- CuAu3 in Pm-3m: r2SCAN + Boltzmann transport with electron-phonon scattering (remark: this method missed its lab check on Hall coefficients for a constant mean free path) ordinary R_H (295 K, B → 0) -0.461 ×10⁻¹⁰ m³/C, phonon-limited Hall mobility μ_H at 295 K 9.3 cm²/(V s)
- aqueous cleavage of the Si-O bond of Si(CH=CH2)(OH)2-OSiH3 (a cluster model of a low-k film or a silane's monolayer) by water (helped by H3PO4), microsolvated by 3 extra waters, 1 mol/L etchant, associative route: ωB97M-V/C-PCM//B3LYP-D4 (remark: this method missed its lab check) overall free-energy barrier ΔG‡ (25 °C, largest climb from the reactants or any earlier minimum) 95.8 kJ/mol, log10 of the Eyring rate constant per bond (s⁻¹) at 25 °C and 1 M etchant -4.0